DFT results

r2SCAN+rVV10 predicts that a film of Ni(111) on MoO2(010) (tugarinovite structure) (remark: this method failed its lab check) has a work of separation of 1.88 J/m², a work of adhesion (at most twice the metal's surface energy) of 1.88 J/m² and a contact angle of 104 degrees.
r2SCAN+rVV10 gives a film of Ag(111) on La2SiO5(−101) (X1 oxyorthosilicate structure) (remark: this method failed a lab check: a work of adhesion's change between two substrates) a work of separation of 0.71 J/m², a work of adhesion (at most twice the metal's surface energy) of 0.71 J/m² and a contact angle of 115 degrees.